LaCO [C2/m] | DD-RSH-CAM | calculated electronic band gap: 5.48 eV
GaAsS3Se [#1] | DFT (PBEsol) | atomic volume: 24.0 Å³/atom
Pd-Ga compound Pd8Ga [#139] | PET-MAD-S 1.6 (machine-learned potential) | elastic constant C44: 63.68 GPa | Poisson's ratio νH in the Hill approximation: 0.402 | longitudinal acoustic velocity (polycrystalline average): 4.317 km/s | polycrystalline transverse sound velocity: 1.746 km/s | Debye temperature from elastic wave velocities: 239.9 K
RbLiSe [P4/nmm] | PET-OMat-S (machine-learned potential) | elastic constant C44: 12.00 GPa | Poisson's ratio νH in the Hill approximation: 0.238 | longitudinal acoustic velocity (polycrystalline average): 3.343 km/s | polycrystalline transverse sound velocity: 1.959 km/s | Debye temperature from elastic wave velocities: 215.0 K
MgCd2HgTe4 [I-42m] | DFT (r2SCAN) (remark: without LO-TO splitting) | highest Γ-point phonon frequency: 247 cm-1
Al7AsSb6 [#160] | DFT (PBEsol) | polycrystalline transverse sound velocity: 2.673 km/s | Debye temperature from elastic wave velocities: 290.8 K
titanium molybdenum nitride TiMoN [#129] | SG4 | incompressibility: 265 GPa
Ta4Cr [R-3m] | r2SCAN+rVV10 | D(E) averaged from about 0.2 eV below to about 0.2 eV above EF: 1.055 states/eV per atom
CdHg6S7 [R3m] | hybrid DFT (HSE06) | atomic volume: 25.9 Å³/atom
aluminum tetraoxycarbide (Al4CO4) [#36], +2.25% uniaxial strain parallel to [001] | HSE06+BSE | BSE refractive index at 589 nm: 1.912; vs experiment: unstrained Al4CO4 (orthorhombic): refractive index 2.01 (at 589 nm, greatest principal value)
Y-Ni-Mn-Zn compound YNiMnZn [#160] | DFT (PBEsol) | D(E) averaged from about 0.2 eV below to about 0.2 eV above EF: 0.680 states/eV per atom | avg. Fermi velocity vF: 2.822 10⁵ m/s | spin polarisation in the vicinity of the Fermi level: -20.59 % | shear modulus (VRH average): 36.99 GPa | Young's modulus (Voigt–Reuss–Hill average): 96.99 GPa | elastic constant C11: 176.3 GPa
Pt-Au compound Pt5Au4 [#139] | DFT (LDA) | D(E) averaged from about 0.4 eV below to about 0.4 eV above EF: 0.945 states/eV per atom
CuGeAsS [#160] | PET-MAD-S 1.6 (machine-learned potential) | shear modulus (VRH average): 34.49 GPa | Young's modulus (Voigt–Reuss–Hill average): 88.67 GPa | elastic constant C11: 122.0 GPa | elastic constant C12: 48.09 GPa | elastic constant C13: 33.64 GPa | elastic constant C33: 145.8 GPa
BaIn2TeSe3 [#5], -3% (100) biaxial strain, out-of-plane dimension fixed | rVV10 | calculated electronic band gap: 1.51 eV
ordered Mg0.75Zn0.25S0.75Te0.25 [#6] | rMS-RPBEl (remark: doubtful: the cell isn't fully relaxed) | atomic volume: 24.9 Å³/atom
W-Cu-Ir-Rh compound WCuIrRh [#22] | DFT (PBEsol) | atomic volume: 13.6 Å³/atom
ordered Ga0.2Al0.8As [#82] | DFT (PBEsol) | incompressibility: 72 GPa
W-Ni-Cu compound WNi3Cu2 [#123], fixed WNi3Zn2 cell | DFT (PBEsol) | calculated electronic band gap: 0.00 eV
ordered Mg0.5Zn0.5InF3 [#225] | vdW-DF2 | highest Gamma-point phonon wavenumber of the calculated cell: 427.7 cm-1
Tl2SiSe3 [P-1], -2.4% biaxial strain in the (001) plane | hybrid DFT (HSE06) | atomic volume: 30.4 Å³/atom
AlBP2 [Pmn21], +2.25% uniaxial strain along [100] | DFT (r2SCAN) (remark: without LO-TO splitting) | highest Γ-point phonon frequency: 683 cm-1
CaLaAgSeTe2 [#63] | DFT (r2SCAN) | atomic volume: 29.7 Å³/atom
ordered Cd0.5Hg0.25Zn0.25Se [#160] | DFT (r2SCAN) | lowest zone-center optical phonon frequency (negative if imaginary): 20.90 cm-1 | κph(300 K) perpendicular to the c axis: 1.773 W/m-K
ordered Ga0.8Al0.2P0.4As0.6 [#160] | PET-OMat-S (machine-learned potential) (remark: without LO-TO splitting) | highest Γ-point phonon frequency: 399 cm-1